Computed values

At the LDA level, calcium lead sulfide (CaPb4S5) [Immm] shows a computed bandgap energy of 0.74 eV. At the PBEsol level, yttrium lead tin oxide (Y2PbSnO6) [R-3] shows a computed bandgap energy of 3.20 eV. According to DD-RSH-CAM, rubidium potassium gold arsenide (RbKAuAs) [P21/m] has a computed bandgap energy of 2.01 eV. At the DD-RSH-CAM level, Rb2Te5 [C2/m] shows a computed bandgap energy of 0.88 eV. According to HSE06, ScInAuAl intermetallic [Pmmm] has a computed bandgap energy of 0.00 eV. At the LDA level, AsSI [C2/m] shows a computed bandgap energy of 1.05 eV. At the HSE06+D3(BJ) level, TiSnS2Te2 [P3m1] shows a computed bandgap energy of 0.00 eV. At the HSE06 level, yttrium gallium aluminum nitride (YGaAl2N4) [P-42m] (lattice fixed to that of InGaAl2N4) shows a computed bandgap energy of 3.38 eV. According to HSE06, ordered Mg0.875Zn0.125O [R-3m] has a computed bandgap energy of 5.42 eV. At the PBEsol+SOC level, barium iridium zinc oxide (Ba2IrZnO6) [Fm-3m] ((001)-plane biaxial strain: -2%) (remark: not the ground state) shows a computed bandgap energy of 0.00 eV. At the r²SCAN level, RuNi2Al3 intermetallic [P-3m1] shows a computed bandgap energy of 0.00 eV. Experimentally, unstrained Hf3N4 (cubic (c-Hf3N4), I-43d) has a band gap of 1.8 eV. According to LDA, cubic Hf3N4 [I-43d] (-1.5% uniaxial strain parallel to [110]) has a computed bandgap energy of 0.87 eV.